Simulation summary

transition-state theory on HSE06-D3(BJ)//r2SCAN+rVV10 with a ωB97M-V cluster correction predicts that the etch step (*Ge)SiF3 + *Ge-F → *Ge + *Ge + SiF4(g) (SiF4 leaving, with a neighbour's F; once the site has reacted with 2 F2) on Si0.5Ge0.5(100)-(2×1), with one F on each dimer atom (at a site where one Si atom starts bonded to F at 1.56, F at 1.59, F at 1.59, Ge at 2.36 Å, 1.22 nm² cell) (remark: r2SCAN+rVV10 missed its lab check on barriers; one random arrangement of the alloy) has a log10 of the rate constant for crossing the barrier (in s⁻¹) at 25 °C of 1.8, a log10 of the rate constant for crossing the barrier (in s⁻¹) at 250 °C of 6.6 and a log10 of the rate constant for crossing the barrier (in s⁻¹) at 600 °C of 9.1.

transition-state theory on HSE06-D3(BJ)//r2SCAN+rVV10 predicts that the reaction GeH3Cl(g) → GeH3* + Cl* (dissociative adsorption) at the two atoms of one dimer (bare Si and bare Si) on otherwise Cl-covered Si(001)-2×1 (2.36 nm² cell) (remark: r2SCAN+rVV10 missed its lab check on barriers) has a lg(k/s⁻¹) for passage over the barrier from the adsorbed state at 400 °C of 11.7, a lg(k/s⁻¹) for passage over the barrier from the adsorbed state at 600 °C of 11.9, a lg(k/s⁻¹) for passage over the barrier from the adsorbed state at 800 °C of 12.0 and a lg(k/s⁻¹) for passage over the barrier from the adsorbed state at 1000 °C of 12.1.

transition-state theory on ωB97M-V//r2SCAN+rVV10 gives the etch step (*O)3SiF + HF(g) + H2O(g) → (*O)2SiF2 + *OH + H2O(g) (HF breaking the Si-O back bond, with H2O as the proton's relay) on α-cristobalite SiO2(101) with 4.9 Q3 silanols per nm² (1.63 nm² supercell) (remark: r2SCAN+rVV10 missed its lab check on barriers; a lower path may exist; the products lie above the transition state) a lg(k/s⁻¹) at 25 °C, reactant already adsorbed of -10.8, a lg(k/s⁻¹) at 250 °C, reactant already adsorbed of -1.4 and a lg(k/s⁻¹) at 600 °C, reactant already adsorbed of 3.6.